Calculated properties

Q: What does r2SCAN on HSE06 geometries give for the (Sc_Hf + Ta_Hf) complex in m-HfO2 (spin-1/2 center with charge -1 and roughly C1 symmetry)?
A: The net spin on all the Hf atoms is 0.10 electrons, the net spin on all the O atoms is 0.25 electrons, the net spin on all the Sc atoms is 0.00 electrons and the net spin on all the Ta atoms is 0.64 electrons.